First-principles data

wurtzite GaSb (P63mc) by DFT (PBEsol) -> mass density 5.568 g/cm3, average nearest-neighbor distance ⟨d_NN⟩ 2.644 Å, unit-cell edge length a 4.309 Å, unit cell dimension c 7.103 Å, mean Sb-site bond distance (CN = 4) 2.647 Å; vs lab value: GaSb (zincblende, F-43m): density 5.613 g/cm³